First-principles data

Crystal & Space group & Case & Method & Remark & Surface energy [J/m2] \\
\hline
Sc4CN(010) surface & C2/m & 6.5 Å thick layer & DFT (r2SCAN) & - & 1.9 \\
Sr3Zn3Ga(001) surface & P-1 & 14.6 Å thick layer & DFT-PBEsol & doubtful: the cell's symmetry or starting geometry may have kept it from a lower structure & 0.8 \\
La3Pt2Cu4(110) surface & C2/m & 7.9 Å thick layer & DFT-PBEsol & - & 1.3 \\
CsIrS2 & P63/mmc & (11-20) surface, 3.8 Å film & DFT-PBEsol & - & 0.5 \\